Computed values

We ran r2SCAN+rVV10 on BaSn(PO4)2 (C2/m) and found that its net spin moment is 0.00 μB per atom.
When hexagonal As2CaNi2Sc (P63/mmc) is calculated with r2SCAN meta-GGA, the net spin moment is 0.00 μB per atom.
When Cs2RbAlF6 (Fm-3m) is calculated with r2SCAN meta-GGA, the net spin moment is 0.00 μB per atom.
We ran r2SCAN meta-GGA on 2H-CoCuO2 and found that its net spin moment is 0.00 μB per atom.
When monoclinic Br2NbS2 (C2/m) is calculated with optB86b-vdW, the net spin moment is 0.00 μB per atom.
We ran r2SCAN+rVV10 on MgMnCl6 (R3) (remark: the magnetic order is undecided) and found that its net spin moment is 0.38 μB per atom.
When tetragonal Al2Au2Sr (P4/nmm) is calculated with r2SCAN+rVV10, the net spin moment is 0.00 μB per atom.
We ran r2SCAN meta-GGA on zinc-blende GeSi and found that its net spin moment is 0.00 μB per atom.
When Th2Pd (I4/mcm) is calculated with rev-vdW-DF2, the net spin moment is 0.00 μB per atom.
We ran r2SCAN meta-GGA on hexagonal H3O3Pr (remark: 4f moments left out) and found that its net spin moment is 0.00 μB per atom.
We ran r2SCAN meta-GGA on Hf3GeO8 (P1) and found that its net spin moment is 0.00 μB per atom.
We ran r2SCAN meta-GGA on Mg3Ga (P63/mmc) and found that its net spin moment is 0.00 μB per atom.